{"compound": "clean m-HfO2(-111)", "system": "surface Hf atom (bonded to 6 O, and to C of the adsorbate; 0.9 Å below the adsorbate-free surface's top heavy atom; one of 2 alike) beside the adsorbed product of the step CCTBA → CO* + C11H10Co2O5* (CCTBA dissociates at its Co-C bond), coverage 0.76 per nm²", "method": "HSE06 ΔSCF on r2SCAN+rVV10 geometries", "remark": "its lab check passed, but had no case like this; its calibration, in a metal, may not carry over; the product may have lower forms; less sure, as electrons probably drifted into a level that the hole pulls down; less sure for a transition metal in a compound", "Hf 4f7/2 binding energy (referenced to the vacuum level of the adsorbate-free surface, calibrated to one measured line) [eV]": 21.42}
{"compound": "bare Ta(110)", "system": "Hf atom (in C6H18HfN3; bonded to 3 N, and to Ta of the surface) of the adsorbed product of the step Hf(NMe2)4 → Hf(NMe2)3* + NMe2*, coverage 0.81 per nm²", "method": "RPBE ΔSCF on r2SCAN+rVV10 geometries", "remark": "its lab check passed, but had no case like this; its calibration, in a metal, may not carry over; the product may have lower forms; less sure for a transition metal in a compound", "Hf 4f7/2 binding energy (referenced to the Fermi level, calibrated to one measured line) [eV]": 14.81}